Simulation summary

With PET-OMAD-S (machine-learned potential), we obtain for ordered CsK0.5Rb0.5Te3 (space group Cm, no. 8) a volume of 40 Å³ per atom. Calculations on RhIn3 (space group P42/mnm, no. 136) (external pressure of 4 GPa) with r2SCAN yield a volume of 21 Å³ per atom. With r²SCAN+D3(BJ), we obtain for Te2O2SeS (space group Pm, no. 6) (under biaxial strain of +1% in the (001) plane) a volume of 20 Å³ per atom. With GAM, we obtain for Ba4Cu8SnBiAs6 (space group I-42m, no. 121) a volume of 23 Å³ per atom. With TM, we obtain for NiAuIn4 (space group P4/mmm, no. 123) a volume of 21 Å³ per atom. Calculations on Ag4Ga3 (space group I4mm, no. 107) with MACE-MPA-0 (machine-learned potential) yield a volume of 18 Å³ per atom. With rev-vdW-DF2, we obtain for HfSn2PtS8 (space group P3m1) (+3.6% biaxial strain in the (0001) plane) a volume of 23 Å³ per atom. With PBEsol, we obtain for Pt7Al (space group Fm-3m, no. 225) (+2% uniaxial strain parallel to [111]) a volume of 15 Å³ per atom. Calculations on Co3Cu5 (space group P4/mmm, no. 123) with r2SCAN yield a volume of 11 Å³ per atom. With HSE12s, we obtain for CoReAs2 (space group P63/mmc, no. 194) (remark: doubtful: it relaxed to a cell whose proportions differ from the given one's by over 8%) a volume of 14 Å³ per atom. With PET-MAD-S 1.6 (machine-learned potential), we obtain for SrPbW2Se8 (space group I-4, no. 82) a volume of 29 Å³ per atom. With r²SCAN+SOC, we obtain for PdO2F (space group C2221, no. 20) (under biaxial strain of -1.5% in the (010) plane) a volume of 11 Å³ per atom.